{"formula": "AuGe4", "sg": "Ccce", "case": "+2.4% biaxial strain in (010), no Poisson relaxation", "xc": "mBEEF", "theoretical band gap [eV]": 0.00}
{"formula": "TiZnAl", "sg": "P63/mmc", "xc": "r2SCAN+D3(BJ)-ATM", "theoretical band gap [eV]": 0.00}